Calculations on a periodically ordered alloy containing 1 Fe_Al per 8 Al lattice sites in aluminium nitride (space group P63mc) (B4 parent lattice, cell formula Al7FeN8, cell symmetry P3m1, total charge 0, shear plane (10-10), shear direction [-12-10], all other stresses zero) with HSE06 on r2SCAN geometries (remark: not checked against measurements; earlier instabilities weren't tested) yield an ideal shear strength (estimated at the r2SCAN peak strain) of 17.7 GPa.